Computed values

With r²SCAN, we obtain for Zr at the Σ27 (115)[1-10] symmetric tilt grain boundary in fcc Cu (one solute atom per 1.00 nm²) (remark: not checked against measurements) a free-surface segregation energy from a substitutional site in bulk Cu (negative if bound) (solute at its most stable site on either fracture surface) of -0.62 eV.

Calculations on gallium at the coincidence-lattice interface of copper (111) with the (0001) face of β-phase Si$_3$N$_4$ (interfacial solute density of one atom per 0.50 nm², 9:1 surface cells in coincidence at 0°, Si$_3$N$_4$ side strained by -0.3% and -0.3%) with r²SCAN (remark: not checked against measurements; an idealized interface, with no sites tried inside the Si3N4; the fracture surfaces are metastable; may not be fully relaxed; the conductor would break within itself first; holds only for this coverage, as the guest rebuilds the face; includes a transfer of charge that parted faces wouldn't have) yield a free-surface segregation energy from a substitutional site in bulk Cu (negative if bound) (solute on the Si3N4 fracture surface) of -1.08 eV.

With r²SCAN, we obtain for In at the coincidence boundary between Cu (111) and Ti (0001) (area per solute 0.66 nm², surface cell ratio 4:3, relative rotation 30°, residual Ti strain -0.6% / -0.6%) (remark: not checked against measurements; an idealized interface, with no sites tried inside the Ti; the conductor would break within itself first) a free-surface segregation energy from a substitutional site in bulk Cu (negative if bound) (solute on the Cu fracture surface) of -1.23 eV.

With r²SCAN, we obtain for In segregated to the coincidence interface between Cu(111) and Al-terminated wurtzite AlN(0001) (interfacial solute density of one atom per 0.72 nm², 13:9 surface cells in coincidence at 13.9°, AlN side strained by -2.2% and -2.2%) (remark: not checked against measurements; an idealized interface, with no sites tried inside the AlN; the conductor would break within itself first; includes a transfer of charge that parted faces wouldn't have) a free-surface segregation energy from a substitutional site in bulk Cu (negative if bound) (solute on the AlN fracture surface) of -0.69 eV.

Calculations on Mo at the Cu(111)/TaN(0001) coincidence interface with Ta-terminated WC-type TaN (interfacial solute density of one atom per 0.66 nm², 4:3 surface cells in coincidence at 30°, TaN side strained by -0.6% and -0.6%) with r²SCAN (remark: not checked against measurements; an idealized interface, with no sites tried inside the TaN; the host has moments that may be an artifact; the conductor would break within itself first) yield a free-surface segregation energy from a substitutional site in bulk Cu (negative if bound) (solute on the TaN fracture surface) of -0.89 eV.

Calculations on Cr at the Cu(111)/TiN(111) coincidence interface with Ti-terminated TiN (interfacial solute density of one atom per 0.66 nm², 4:3 surface cells in coincidence at 30°, TiN side strained by -2.4% and -2.4%) with r²SCAN (remark: not checked against measurements; an idealized interface, with no sites tried inside the TiN; the conductor would break within itself first) yield a free-surface segregation energy from a substitutional site in bulk Cu (negative if bound) (solute on the Cu fracture surface) of -0.10 eV.